DFT-r2SCAN predicts that BaAg2SiSe2S2 (Fmm2) (remark: doubtful: the cell and its end members may not have kept one structure) has a mixing enthalpy with respect to I-42m BaAg2SiSe4 and I-42m BaAg2SiS4 of 6.079 meV per atom.